DFT results

Within LAK on r²SCAN geometries, an In atom (bonded to 6 O; to 5 O without the defect; 2.68 Å from the defect) at interstitial H (charge -1; as a hydroxyl; nearest metals Zn at 2.4 Å, In at 2.6 Å, Ga at 2.6 Å, In at 2.7 Å and In at 2.9 Å) in amorphous In-Ga-Zn-O (In:Ga:Zn = 3:1:1) (remark: such values missed their lab check, which had only other elements; a learned potential made the glass; metals trap two of the electrons, and in HSE06 such forms are almost never as stable as charge +1; includes a lasting rearrangement of the glass; the sign means little, as η is near 1) is found to have a quadrupole coupling C_Q of ¹¹⁵In of -132 MHz.
Within r²SCAN+rVV10, ZrO2:Si,Ce (6.25 and 6.25 cat%, respectively) in the monoclinic P21/c phase (stress-free, one quasi-random Zr28Si2Ce2O64 cell) (remark: not checked against measurements; the monoclinic phase is strongly distorted) is found to have an energy relative to the polar Pca21 phase of -46.4 meV per formula unit.
Within r²SCAN ΔSCF on r²SCAN+rVV10 geometries, a surface Mo atom (bonded to 10 Mo, and to C of the adsorbate; level with the adsorbate-free surface's top heavy atom; one of 3 alike) beside reacted ZnMe2 (split into CH3Zn (on Mo) and CH3 (on Mo)) on bare Mo(110) slab (coverage 0.89 per nm²) (remark: its lab check passed, but had no case like this; other products may be lower) is found to have a core-level Mo 3d5/2 binding energy (from the Fermi level, calibrated to one measured line) of 227.76 eV, a core-level Mo 3d5/2 binding-energy shift (relative to the substrate's own line) of -0.13 eV, an initial-state part of the Mo 3d5/2 shift (relative to the substrate's own line) of 0.01 eV and a final-state (screening) part of the Mo 3d5/2 shift (relative to the substrate's own line) of -0.14 eV.
Within transition-state theory on rev-vdW-DF2//r²SCAN+rVV10, the reaction Sn-O-H* + AlMe3 → Sn-O-AlMe2* + CH4 (next cycle's ligand exchange; following O-H* + SnCl4 → O-SnCl3* + HCl and then O-SnCl3* + H2O → O-SnCl2(OH)* + HCl and then O-SnCl2(OH)* + H2O → O-SnCl(OH)2* + HCl and then O-SnCl(OH)2* + H2O → O-Sn(OH)3* + HCl; the grafted Sn is bonded to one O and one OH of the surface) on OH-terminated α-cristobalite SiO2(101) with 4.9 OH nm⁻² as single silanols (1.63 nm² cell) (remark: r2SCAN+rVV10 missed its lab check on barriers; the starting surface has a lower form) is found to have a log10 of the rate constant of crossing the barrier in s⁻¹ (from the adsorbed state, 100 °C) of 7.4, a log10 of the rate constant of crossing the barrier in s⁻¹ (from the adsorbed state, 200 °C) of 8.4, a log10 of the rate constant of crossing the barrier in s⁻¹ (from the adsorbed state, 300 °C) of 9.1 and a log10 of the rate constant of crossing the barrier in s⁻¹ (from the adsorbed state, 400 °C) of 9.6.